ZrPtZn₂(110) surface [F-43m], 8.9 Å film by r²SCAN -> mean distance to the nearest neighbour 2.637 Å, distance between the film's outermost nuclei 8.104 Å, shortest distance between two atoms 2.614 Å
tolbachite (CuCl₂), sheet, 2 layers by rev-vdW-DF2 -> mean distance to the nearest neighbour 2.286 Å, height between the outermost atoms 8.473 Å, mean spacing of the layers 5.722 Å